Calculated properties

Formula  Space group  Case  Functional  Result
Cu$_{2}$AgCo$_{2}$  R$\bar{3}$m, rhombohedral  Li dopant on an Ag site (Li$_\text{Ag}$), 1 of 7 replaced  DFT-r2SCAN  unit-cell edge length a 2.580 Å; unit-cell parameter c 31.89 Å; mean dopant-site bond length (CN = 12) 2.640 Å; ΔV$_{atom}$/V$_{atom}$ -1.721 %
B-type Sc$_{2}$O$_{3}$  C2/m, monoclinic  Cd dopant on a Sc site (Cd$_\text{Sc}$) (site 2 of 3), 1 of 18 replaced  DFT-r2SCAN  unit-cell edge length a 13.33 Å; unit-cell parameter b 3.198 Å; unit-cell parameter c 8.029 Å; mean dopant-site bond length (CN = 6) 2.266 Å; ΔV$_{atom}$/V$_{atom}$ 1.321 %
SrAcO2I  I4mm  Cl substituting for I, 20% Cl  DFT-HSE06  unit-cell edge length a 4.284 Å; unit-cell parameter c 14.02 Å; mean dopant-site bond length (CN = 22) 4.095 Å; ΔV$_{atom}$/V$_{atom}$ -1.116 %
In$_{2}$S$_{3}$  -  Br dopant on a S site (Br$_\text{S}$) (site 3 of 3) in a sheet, 1 of 12 replaced  DFT-r2SCAN  unit-cell edge length a 3.989 Å; unit-cell parameter b 6.479 Å; out-of-plane distance between the outermost atoms 7.535 Å; mean dopant-site bond length (CN = 3) 2.908 Å; ΔA$_{atom}$/A$_{atom}$ 2.123 %